DFT (r2SCAN) predicts that tetragonal Zr6MoAu (I4/mmm, no. 139) has an electronic DOS at the Fermi energy of 0.95 per eV per atom.
DFT (r2SCAN) predicts that orthorhombic YPdGe2 (Cmcm, no. 63) has a reflectivity at 450 nm of 48 %, a reflectivity at 550 nm of 55 %, a reflectivity at 633 nm of 51 % and a reflectivity at 650 nm of 52 %.
r²SCAN+rVV10 predicts that monoclinic Ba2Cu2ThTe5 (C2/m, no. 12) has a Ba 5p orbital occupancy per atom of 6.0, a barium 5p band centre (filled states only, valence band top at zero) of -13.55 eV, a Cu 3d orbital occupancy per atom of 9.8, a copper 3d band centre (filled states only, valence band top at zero) of -2.27 eV, a Th 6d orbital occupancy per atom of 2.6 and a Th 5f orbital occupancy per atom of 0.6.
DFT (r2SCAN) gives TaB3 (C2/m) a Fermi-level density of states g(EF) in the presence of SOC of 0.20 per eV per atom and a binding energy per atom relative to free atoms (SOC included) of 6.99 eV atom⁻¹.
DFT (r2SCAN) gives tetragonal NbSb2 (I4/mcm, no. 140) a plasma energy of 3.99 eV, a r.m.s. Fermi speed of 4.64 ×10⁵ m/s, a resistivity–mean free path product (ρλ) of 15.5 ×10⁻¹⁶ Ω m², a smallest principal plasma frequency of 3.57 eV, a maximum Drude plasma frequency of 4.71 eV and a best-axis ρλ of 10.8 ×10⁻¹⁶ Ω m².
DFT (r2SCAN) predicts that monoclinic KAg(NO3)4 (P21/c, no. 14) has an average volume per atom of 14.4 A^3/atom.
DFT (r2SCAN) predicts that hexagonal Sc4C2SbS (P-6m2, no. 187) has a volume-normalized absorption cross section of a small nanosphere in water (400–700 nm) of 18 μm²/μm³ and a volume-normalized absorption cross section of a small nanosphere in water (700–1350 nm) of 6.9 μm²/μm³.
r²SCAN+rVV10 predicts that tetragonal La4YBi5 (I4/m, no. 87) has an Im ε_inter at ħω = 0.5 eV of 2.5, an Im ε_inter at ħω = 0.75 eV of 11, an Im ε_inter at ħω = 1 eV of 12, an Im ε_inter at ħω = 1.25 eV of 14, an Im ε_inter at ħω = 1.5 eV of 12 and an Im ε_inter at ħω = 2 eV of 11.
r²SCAN+rVV10 predicts that triclinic NbSeO5 (P1, no. 1) has an average volume per atom of 13.6 A^3/atom.
DFT (r2SCAN) predicts that hexagonal Nb4InB2S (P-6m2, no. 187) has an electronic DOS at the Fermi energy of 0.31 per eV per atom.
DFT (r2SCAN) predicts that orthorhombic Pd4Cu4Au3 (Immm, no. 71) has a CIELAB lightness of 81, an a* of 2, a b* value of 6 and a chroma (C*ab) of 6.
DFT (r2SCAN) gives orthorhombic ZrNb2Mo (Immm, no. 71) a principal EFG component Vzz at the Zr site of -4.74 ×10²¹ V/m², a Zr quadrupolar asymmetry parameter ηQ of 0.27, a modulus of the zirconium nuclear quadrupole coupling e²Qq/h of 20.2 MHz, a highest pure quadrupole resonance frequency of zirconium of 5.97 MHz, a principal EFG component Vzz at the Nb site of -1.29 ×10²¹ V/m² and a Nb quadrupolar asymmetry parameter ηQ of 0.96.
r²SCAN+rVV10 gives monoclinic FeTa2S6 (C2/m, no. 12) a net magnetization of 0.00 μB/atom.
DFT (r2SCAN) predicts that SrPtSn2 (Cmcm) has a Pt 5d orbital occupancy per atom of 9.1, a DOS-weighted average of E − EF over occupied Pt 5d states of -3.57 eV, a Sn 5s orbital occupancy per atom of 1.5, a DOS-weighted average of E − EF over occupied Sn 5s states of -7.62 eV, a Sn 5p orbital occupancy per atom of 3.0 and a DOS-weighted average of E − EF over occupied Sn 5p states of -2.88 eV.
r²SCAN+rVV10 gives monoclinic Nb2PtSe4S2 (C2/m, no. 12) a Fermi-level density of states g(EF) in the presence of SOC of 0.16 per eV per atom.
DFT (r2SCAN) predicts that tetragonal BaPtSnSi2 (I4mm, no. 107) has a principal EFG component Vzz at the Si site of 4.38 ×10²¹ V/m² and a Si quadrupolar asymmetry parameter ηQ of 0.01.
DFT (r2SCAN) gives rhombohedral Mg2Ti2Pt3 (R3m, no. 160) a binding energy per atom relative to free atoms (SOC included) of 4.87 eV atom⁻¹.
r²SCAN shifted to the HSE06 gap + SOC gives trigonal Cs3Bi2Br9 a computed absorption onset energy minus bandgap of 0.16 eV, an optical absorption edge at 10 μm⁻¹ (direct transitions only) of 2.62 eV, an optical absorption coefficient for vertical transitions at a wavelength of 589 nm of 0.00 per μm and an ideal solar cell efficiency for a 0.5 μm thick absorber with direct absorption only of 12.8 %.
DFT (r2SCAN) predicts that tetragonal Sr2Pt4AgAs3 (P-4m2, no. 115) has a volume-normalized absorption cross section of a small nanosphere in water (400–700 nm) of 19 μm²/μm³ and a volume-normalized absorption cross section of a small nanosphere in water (700–1350 nm) of 8.7 μm²/μm³.
hybrid DFT (HSE06) gives Ra2TcF8 (C2/m) a computed band gap of 4.32 eV.
DFT (r2SCAN) gives Mg3Ir5Si2 (P4/mbm) an average Bader charge of Mg of 1.65 e, an average Bader charge of Ir of -1.65 e and an average Bader charge of Si of 1.66 e.
DFT (r2SCAN) gives monoclinic TlGaP2S7 (C2, no. 5) a mh* (∥ b) of 0.96 m₀, a m* of holes at 6° from the normal to (001) of 1.8 m₀ and an effective mass of holes at 6° to the a-axis of 3.0 m₀.
r²SCAN+U gives Na3SmMn3O3(AsO4)3 (P63/m) a total moment (4f moments not included) of 12.00 μB per formula unit and a μ₀M (excl. 4f moments) of 0.44 T.
DFT (r2SCAN) predicts that hexagonal YNiGa (P-62m, no. 189) has a plasma energy of 4.10 eV, a r.m.s. Fermi speed of 3.83 ×10⁵ m/s, a resistivity–mean free path product (ρλ) of 12.5 ×10⁻¹⁶ Ω m², a smallest principal plasma frequency of 3.46 eV, a maximum Drude plasma frequency of 5.14 eV and a best-axis ρλ of 8.25 ×10⁻¹⁶ Ω m².